First-principles data

r2SCAN+rVV10 gives melt-quenched amorphous Al0.54Hf0.26Si0.12Y0.08O1.69 (remark: a learned potential made the glass) a material density of 5.257 g/cm3, a modulus of elasticity in tension of 141 GPa, a ⟨CN_cation⟩ of 5.20, an average bond length of 1.944 angstrom and a formation energy E_f of -3.38 eV atom⁻¹.

a learned potential predicts that melt-quenched amorphous Ge27Sb22Se51 has a mass density ρ_m of 4.916 g/cm3, a number density of 34.16 atoms/nm³ and an average coordination number of 2.894.

r2SCAN with HSE06's shift gives amorphous Zr64Al23Hf13 oxynitride with 14% N (remark: a learned potential made the glass) a theoretical optical gap E_opt from Tauc extrapolation of 3.92 eV and a refractive index at 633 nm of 2.207.

r2SCAN with HSE06's shift gives melt-quenched amorphous Hf0.55Y0.36Al0.09O1.775 (remark: a learned potential made the glass) a theoretical optical gap E_opt from Tauc extrapolation of 5.48 eV and a refractive index at 633 nm of 2.025.

r2SCAN meta-GGA gives melt-quenched amorphous Si0.54Zn0.34Ge0.12O1.66 (remark: a learned potential made the glass) a total dielectric constant (electronic + ionic) of 6.35.

r2SCAN meta-GGA predicts that melt-quenched amorphous Hf0.52Zr0.31Ta0.17O2.085 (remark: a learned potential made the glass) has a total dielectric constant (electronic + ionic) of 20.7.

r2SCAN+rVV10 gives melt-quenched amorphous As26Se45Te29 (remark: a learned potential made the glass) a material density of 4.862 g/cm3, a modulus of elasticity in tension of 15.6 GPa, an average coordination number of 2.31, an average bond length of 2.535 angstrom and a formation energy E_f of 0.0265 eV atom⁻¹.

HSE06 hybrid DFT gives melt-quenched amorphous As24Ge11.5Sb10Se54.5 (remark: a learned potential made the glass) a theoretical E_g excluding tail states of 2.03 eV.

r2SCAN meta-GGA gives melt-quenched amorphous Hf0.39Ta0.27Nb0.23Zr0.11O2.25 (remark: a learned potential made the glass) a total dielectric constant (electronic + ionic) of 19.5.

r2SCAN+D3 gives melt-quenched amorphous Ge31Se13.8Te55.2 (remark: a learned potential made the glass) an energy of formation of 0.00665 eV atom⁻¹.

r2SCAN+rVV10 gives melt-quenched amorphous Ti0.87Ta0.08Ge0.05O2.04 (remark: a learned potential made the glass) a material density of 4.419 g/cm3, a modulus of elasticity in tension of 119 GPa, a ⟨CN_cation⟩ of 5.69, an average bond length of 1.941 angstrom and a formation energy E_f of -3.19 eV atom⁻¹.

r2SCAN with HSE06's shift gives melt-quenched amorphous Si0.53Ca0.47OxNy (N/(N+O) = 0.16) (remark: a learned potential made the glass) a theoretical optical gap E_opt from Tauc extrapolation of 5.40 eV and a refractive index at 633 nm of 1.711.